| compound | system | method | result |
|---|---|---|---|
| gaseous PH(OMe)⁻ | singlet, anion of: hydrido(methoxo)phosphorus | ωB97X-D3(BJ) | P partial atomic charge (Hirshfeld) -0.53 e; Hirshfeld charge of the lone H atom attached to the central P atom -0.10 e; Hirshfeld partial charge on the methoxido ligand -0.37 e |
| gaseous PHEt⁺ | singlet, rearranged, cation of: ethylhydridophosphorus | ωB97X-D3(BJ) | P partial atomic charge (Hirshfeld) 0.44 e |